{"formula": "rhombohedral Al4 C5 Hf2", "sg": "No. 166", "case": "zinc in an interstitial position (Znᵢ)", "xc": "r2SCAN", "binding energy of a single interstitial Zn atom [eV]": -1.52, "insertion voltage for a single Zn atom [V]": -0.76, "relaxation volume of one Zn interstitial [Å3]": 8.0, "net spin moment change of the simulation cell after inserting one zinc atom [Bohr magnetons]": 0.00}